monoclinic hafnium(IV) oxide in P21/c, no. 14, W_Hf-Sc_Hf complex, charge -1, spin 1, about C1 symmetry, nucleus: O with 3 Hf at 2.13 to 2.26 Å and 1 W at 2.16 Å, 2.16 Å from the atom with the most spin | HSE06 hybrid DFT | Fermi contact hyperfine coupling a_iso of ¹⁷O: -0.17 MHz | anisotropic ¹⁷O hyperfine coupling constant b (A∥ = a + 2b): -2.48 MHz | ¹⁷O CQ: -1.78 MHz | quadrupolar asymmetry parameter ηQ: 0.43 | net unpaired spin inside the atomic Voronoi polyhedron: 0.054 electrons | spin-up minus spin-down p occupation in the atom's PAW sphere: 0.011 electrons
monoclinic zirconium(IV) oxide in P21/c, no. 14, Li_Zr, charge -2, spin 1/2, about C1 symmetry, nucleus: O with 2 Zr at 1.96 to 1.99 Å and 1 Li at 2.15 Å, 2.82 Å from the atom with the most spin | HSE06 hybrid DFT (remark: this charge is never the stable one) | Fermi contact hyperfine coupling a_iso of ¹⁷O: -3.01 MHz | anisotropic ¹⁷O hyperfine coupling constant b (A∥ = a + 2b): -3.15 MHz | ¹⁷O CQ: 1.24 MHz | quadrupolar asymmetry parameter ηQ: 0.47 | net unpaired spin inside the atomic Voronoi polyhedron: 0.016 electrons | spin-up minus spin-down p occupation in the atom's PAW sphere: 0.015 electrons
alpha-aluminum(III) oxide in R-3c, no. 167, Zn_Al-Hf_Al complex, charge -1, spin 1/2, about C1 symmetry, nucleus: O with 2 Al at 1.78 to 1.88 Å, 1 Zn at 1.96 Å and 1 Hf at 2.13 Å, 2.13 Å from the atom with the most spin | r²SCAN on HSE06 geometries (remark: in a test radical the isotropic part was over 25% off the all-electron value) | Fermi contact hyperfine coupling a_iso of ¹⁷O: -19.3 MHz | anisotropic ¹⁷O hyperfine coupling constant b (A∥ = a + 2b): -3.81 MHz
ordered Hf0.5Zr0.5O2 in Pc, no. 7, Ta_Hf-N_O complex, polar orthorhombic phase, Hf and Zr in alternate (001) planes, charge +1, spin 1/2, on the O site with 2 Hf and 1 Zr at a mean 2.11 Å, about C1 symmetry, nucleus: O with 2 Hf at 2.03 to 2.16 Å and 1 Zr at 2.15 Å, 2.68 Å from the atom with the most spin | DD-PBE0 on HSE06 geometries (remark: this charge is never the stable one) | Fermi contact hyperfine coupling a_iso of ¹⁷O: -11.8 MHz | anisotropic ¹⁷O hyperfine coupling constant b (A∥ = a + 2b): -6.77 MHz | ¹⁷O CQ: 1.74 MHz | net unpaired spin inside the atomic Voronoi polyhedron: 0.039 electrons
alpha-quartz SiO2 in P3221, S on O's site next to a vacancy of Si, charge +1, spin 1/2, about C1 symmetry, nucleus: O with 1 Si at 1.59 Å, 2.07 Å from the atom with the most spin | PBEsol on HSE06 geometries (remark: this charge is never the stable one) | Fermi contact hyperfine coupling a_iso of ¹⁷O: -88.2 MHz | anisotropic ¹⁷O hyperfine coupling constant b (A∥ = a + 2b): -42.3 MHz | net unpaired spin inside the atomic Voronoi polyhedron: 0.266 electrons